{"formula": "DyInSe2", "sg": "R-3m", "xc": "SevenNet-0 (machine-learned potential)", "heat of formation [eV/atom]": -1.3}
{"formula": "WCo₂Al₃", "sg": "P4/mmm, No. 123", "xc": "r2SCAN meta-GGA", "heat of formation [eV/atom]": -0.3}
{"formula": "GaIn₄AsSb₄", "sg": "R3m, No. 160", "xc": "DFT (PBEsol)", "heat of formation [eV/atom]": -0.1}
{"formula": "TaPd2Cu", "sg": "I4/mmm", "xc": "PET-OMat-S (machine-learned potential)", "heat of formation [eV/atom]": -0.3}
{"formula": "PbTaNbO₆", "sg": "P1̄, No. 2", "case": "P-1 order with 33% unlike pairs", "xc": "r2SCAN meta-GGA", "heat of formation [eV/atom]": -2.7}
{"formula": "Al₂In₂NPAs₂", "sg": "Aem2, No. 39", "xc": "PET-OMAD-S (machine-learned potential)", "heat of formation [eV/atom]": -0.3}
{"formula": "lithium hexafluorohafnate", "sg": "P312, No. 149", "xc": "MS-B86bl", "heat of formation [eV/atom]": -3.3}
{"formula": "BaPdPO6", "sg": "P312", "xc": "BLYP", "heat of formation [eV/atom]": -1.6}
{"formula": "Au₂Ag₃", "sg": "R3̄m, No. 166", "xc": "DFT (PBEsol)", "heat of formation [eV/atom]": 0.0}
{"formula": "MgCeCu₂", "sg": "P6₃/mmc, No. 194", "xc": "DFT (PBEsol)", "heat of formation [eV/atom]": -0.1}
{"formula": "Al₂SnTe", "sg": "I4̄2d, No. 122", "xc": "LAK", "heat of formation [eV/atom]": -0.1}
{"formula": "Cd3ZnS2Se2", "sg": "R-3m", "xc": "DFT (PBEsol)", "heat of formation [eV/atom]": -0.5}
{"formula": "C₁₈H₁₂N₂O₂", "sg": "P1̄, No. 2", "xc": "HSE06+D3(BJ)", "heat of formation [eV/atom]": -0.1}
{"formula": "Cr₂Rh₂CoNi", "sg": "Pm, No. 6", "xc": "r2SCAN meta-GGA", "remark": "doubtful: a missing or small moment may come from starting with too little spin, or none", "heat of formation [eV/atom]": 0.1}
{"formula": "Sc₅CoGa₄", "sg": "P4/mmm, No. 123", "xc": "HSE06 hybrid DFT", "remark": "doubtful: it includes the strain energy of another functional's geometry", "heat of formation [eV/atom]": -0.6}
{"formula": "La₃GeS₂", "sg": "C2/c, No. 15", "xc": "MACE-MPA-0 (machine-learned potential)", "heat of formation [eV/atom]": -1.8}
{"formula": "YSc₂InC", "sg": "P4/mmm, No. 123", "xc": "r2SCAN meta-GGA", "heat of formation [eV/atom]": -0.8}
{"formula": "ScHfSb", "sg": "P4/nmm", "xc": "HSE06 hybrid DFT", "remark": "doubtful: it includes the strain energy of another functional's geometry", "heat of formation [eV/atom]": -0.8}
{"formula": "SrPbHfNbO₆", "sg": "P4/nmm, No. 129", "xc": "DFT (PBEsol)", "heat of formation [eV/atom]": -2.8}
{"formula": "Sr₃Sc₂TiO₉", "sg": "P3̄m1, No. 164", "xc": "MACE-MPA-0 (machine-learned potential)", "heat of formation [eV/atom]": -3.1}
{"formula": "Ba₂RuAu", "sg": "R3m, No. 160", "xc": "r2SCAN meta-GGA", "heat of formation [eV/atom]": -0.1}
{"formula": "Pd₇Ge₃Si", "sg": "P6̄m2, No. 187", "xc": "SevenNet-l3i5 (machine-learned potential)", "heat of formation [eV/atom]": -0.4}
{"formula": "ScPdGa", "sg": "Pnma", "xc": "HSE06 hybrid DFT", "remark": "doubtful: it includes the strain energy of another functional's geometry", "heat of formation [eV/atom]": -1.0}
{"formula": "Sn3GeSi2", "sg": "C222", "xc": "DFT (PBEsol)", "remark": "doubtful: it relaxed to a cell whose proportions differ from the given one's by over 8%", "heat of formation [eV/atom]": 0.1}
{"formula": "Sc₂TiO", "sg": "P6₃/mmc, No. 194", "xc": "DFT-LDA", "heat of formation [eV/atom]": -1.7}
{"formula": "MgPdGa", "sg": "I4mm", "xc": "WC", "heat of formation [eV/atom]": -0.6}
{"formula": "Mn3Ru3Pt2Ni2", "sg": "P4mm", "xc": "PET-OMat-S (machine-learned potential)", "remark": "not the ground state", "heat of formation [eV/atom]": 0.0}
{"formula": "Ba₂CdAuZn₄", "sg": "Pm, No. 6", "xc": "DFT (PBEsol)", "remark": "doubtful: it relaxed to a cell whose proportions differ from the given one's by over 8%", "heat of formation [eV/atom]": -0.3}
{"formula": "CuAuAgSn₂", "sg": "P3m1, No. 156", "xc": "AM05", "heat of formation [eV/atom]": 0.1}
{"formula": "CoPd3Fe3", "sg": "R3m", "xc": "SevenNet-0 (machine-learned potential)", "heat of formation [eV/atom]": 0.0}
{"formula": "AlB₆Sb₇", "sg": "R3, No. 146", "xc": "DFT (PBEsol)", "heat of formation [eV/atom]": 0.4}
{"formula": "HfNiGa₂", "sg": "Cmcm, No. 63", "xc": "r2SCAN meta-GGA", "heat of formation [eV/atom]": -0.6}